| Compound | Case | Method | Remark | Result |
|---|---|---|---|---|
| amorphous In-Ga-Zn oxide (In:Ga:Zn = 2:3:1) | O atom (neighbours Ga at 1.88 Å (which has 4 O), Zn at 1.94 Å (4 O), In at 2.33 Å (5 O); 1.53 Å from the defect) at an O vacancy (charge +2; the missing O was bonded to 2 In, 1 Ga and 1 Zn; nearest metals Ga at 1.7 Å, Zn at 2.1 Å, In at 2.4 Å, In at 2.5 Å and In at 3.5 Å), 1 eV broadening, energy scale calibrated to ZnO's measured peak | LAK with a full core hole on r2SCAN geometries | not checked against measurements; a learned potential made the glass; includes a lasting rearrangement of the glass | peak cross-section of the O K-edge absorption (the only peak) 1.26 Mb |
| amorphous ternary oxide containing gallium and zinc in a mole ratio of 1 to 5 | O atom (neighbours Zn at 1.90 Å (which has 4 O), Zn at 1.96 Å (4 O), Zn at 1.97 Å (4 O), Zn at 2.03 Å (4 O)), defect-free, quenched sample 4, 1 eV broadening, energy scale calibrated to ZnO's measured peak | LAK with a full core hole on r2SCAN geometries | not checked against measurements; a learned potential made the glass | peak cross-section of the O K-edge absorption (1st of 3 peaks) 0.90 Mb; peak cross-section of the O K-edge absorption (2nd of 3 peaks) 0.82 Mb; peak cross-section of the O K-edge absorption (3rd of 3 peaks) 0.83 Mb |
| amorphous In-Ga-Zn oxide (In:Ga:Zn = 1:2:1) | O atom (neighbours Ga at 1.84 Å (which has 4 O), Zn at 1.91 Å (4 O), In at 2.15 Å (5 O)), defect-free, quenched sample 6, 1 eV broadening, energy scale calibrated to ZnO's measured peak | LAK with a full core hole on r2SCAN geometries | not checked against measurements; a learned potential made the glass | peak cross-section of the O K-edge absorption (1st of 4 peaks) 0.97 Mb; peak cross-section of the O K-edge absorption (2nd of 4 peaks) 0.92 Mb; peak cross-section of the O K-edge absorption (3rd of 4 peaks) 0.43 Mb; peak cross-section of the O K-edge absorption (4th of 4 peaks) 0.37 Mb |
| In-Ga-Zn oxide (amorphous, 10:1:1 metal atomic ratio) | O atom (neighbours In at 2.07 Å (which has 5 O), In at 2.12 Å (5 O), In at 2.18 Å (6 O), In at 2.22 Å (6 O)), defect-free, quenched sample 6, 1 eV broadening, energy scale calibrated to ZnO's measured peak | r2SCAN with half a core hole | not checked against measurements; a learned potential made the glass | peak cross-section of the O K-edge absorption (1st of 4 peaks) 1.19 Mb; peak cross-section of the O K-edge absorption (2nd of 4 peaks) 0.91 Mb; peak cross-section of the O K-edge absorption (3rd of 4 peaks) 0.88 Mb; peak cross-section of the O K-edge absorption (4th of 4 peaks) 0.76 Mb |
| a-InGaZnO4 obtained at a quenching rate of 3 K ps⁻¹ | O atom (neighbours Ga at 1.84 Å (which has 4 O), Zn at 2.02 Å (4 O), In at 2.18 Å (5 O), Zn at 2.20 Å (5 O)), defect-free, quenched sample 5, 1 eV broadening, energy scale calibrated to ZnO's measured peak | r2SCAN with half a core hole | not checked against measurements; a learned potential made the glass | peak cross-section of the O K-edge absorption (1st of 2 peaks) 1.21 Mb; peak cross-section of the O K-edge absorption (2nd of 2 peaks) 0.94 Mb |
| amorphous ternary oxide containing indium and gallium in a mole ratio of 2 to 1 | O atom (neighbours Ga at 2.03 Å (which has 6 O), Ga at 2.03 Å (5 O), In at 2.21 Å (6 O), In at 2.21 Å (6 O)), defect-free, quenched sample 2, 1 eV broadening, energy scale calibrated to ZnO's measured peak | LAK with a full core hole on r2SCAN geometries | not checked against measurements; a learned potential made the glass | peak cross-section of the O K-edge absorption (1st of 3 peaks) 1.10 Mb; peak cross-section of the O K-edge absorption (2nd of 3 peaks) 0.92 Mb; peak cross-section of the O K-edge absorption (3rd of 3 peaks) 0.75 Mb |
| In-Ga-Zn oxide (amorphous, 5:1:6 metal atomic ratio) | O atom (neighbours Zn at 1.94 Å (which has 3 O), Zn at 1.97 Å (4 O), Zn at 1.99 Å (3 O), Zn at 2.03 Å (4 O); 2.61 Å from the defect) at an O vacancy (charge 0; the missing O was bonded to 2 In and 2 Zn; nearest metals In at 1.7 Å, Zn at 1.7 Å, In at 2.4 Å, Zn at 2.7 Å and Zn at 3.1 Å), 1 eV broadening, energy scale calibrated to ZnO's measured peak | r2SCAN with a full core hole | not checked against measurements; a learned potential made the glass | peak cross-section of the O K-edge absorption (1st of 3 peaks) 1.11 Mb; peak cross-section of the O K-edge absorption (2nd of 3 peaks) 0.81 Mb; peak cross-section of the O K-edge absorption (3rd of 3 peaks) 0.39 Mb |
| amorphous In-Zn oxide (In:Zn = 1:5) | O atom (neighbours Zn at 1.88 Å (which has 3 O), Zn at 1.90 Å (4 O), Zn at 1.92 Å (4 O); 3.35 Å from the defect) at an O vacancy (charge 0; the missing O was bonded to 4 Zn; nearest metals Zn at 1.6 Å, Zn at 1.7 Å, Zn at 1.8 Å, Zn at 2.0 Å and Zn at 3.4 Å), 1 eV broadening, energy scale calibrated to ZnO's measured peak | r2SCAN with a full core hole | not checked against measurements; a learned potential made the glass | peak cross-section of the O K-edge absorption (1st of 4 peaks) 0.69 Mb; peak cross-section of the O K-edge absorption (2nd of 4 peaks) 0.83 Mb; peak cross-section of the O K-edge absorption (3rd of 4 peaks) 0.42 Mb; peak cross-section of the O K-edge absorption (4th of 4 peaks) 0.42 Mb |